{"formula": "Mg4TeSe2S", "sg": "R-3m, no. 166", "case": "shells: S 3p Se 4p Te 5p", "xc": "PBEsol-1/2 on S 3p, Se 4p and Te 5p", "excess of the least direct gap over the band gap in PBEsol-1/2 on S 3p, Se 4p and Te 5p [eV]": 0.65}